First-principles data

HfZr2N4 [#122] by r2SCAN meta-GGA (remark: doubtful) → orientationally averaged effective hole mass (harmonic average) 1.243 m_e
Cd2Hg2Mg3ZnSe8 [#8] by r2SCAN meta-GGA (remark: doubtful) → orientationally averaged effective hole mass (harmonic average) 0.311 m_e
Pb3CdSeSTe2 [#1] by r2SCAN meta-GGA → orientationally averaged effective hole mass (harmonic average) 0.343 m_e, ΔH_mix relative to Pb3CdSe2Te2 (R-3m) and Pb3CdS2Te2 (R-3m) 1.825 meV/atom
CdInAlO4 [#74] by DFT (PBE) (remark: doubtful) → orientationally averaged effective hole mass (harmonic average) 1.408 m_e